When Hf₅NbRu₆ (Immm, No. 71) is calculated with r2SCAN, the Im ε_inter at ħω = 0.5 eV is 50, the Im ε_inter at ħω = 0.75 eV is 36, the Im ε_inter at ħω = 1 eV is 28, the Im ε_inter at ħω = 1.25 eV is 24, the Im ε_inter at ħω = 1.5 eV is 20 and the Im ε_inter at ħω = 2 eV is 24.